r2SCAN+rVV10 gives a substrate-free ZrO2 film 5 cation layers thick, cut parallel to the (110) plane of the monoclinic P21/c crystal (bare) (remark: this method missed its lab check) an interlayer relaxation between cation layers 1 and 2 relative to the bulk (numbered from the surface with the higher vacuum level) of -11.3 %, an interlayer relaxation between cation layers 2 and 3 relative to the bulk (numbered from the surface with the higher vacuum level) of 5.7 %, an interlayer relaxation between cation layers 3 and 4 relative to the bulk (numbered from the surface with the higher vacuum level) of 4.1 % and an interlayer relaxation between cation layers 4 and 5 relative to the bulk (numbered from the surface with the higher vacuum level) of -13.6 %.
r2SCAN+rVV10 gives an isolated slab with 8 metal-atom layers built from bulk ferroelectric Pca21 HfO2 in the (001) orientation (polar axis c, bare, faces named by its polarization as cut) (remark: this method missed its lab check; the film left that phase as it relaxed, and what it became depends on the search) a (d_1,2 − d_bulk)/d_bulk for cation planes numbered from the +P face of 4.5 %, a (d_2,3 − d_bulk)/d_bulk for cation planes numbered from the +P face of 3.8 %, a (d_3,4 − d_bulk)/d_bulk for cation planes numbered from the +P face of 3.3 %, a (d_4,5 − d_bulk)/d_bulk for cation planes numbered from the +P face of 3.1 %, a (d_5,6 − d_bulk)/d_bulk for cation planes numbered from the +P face of 3.3 % and a (d_6,7 − d_bulk)/d_bulk for cation planes numbered from the +P face of 3.8 %.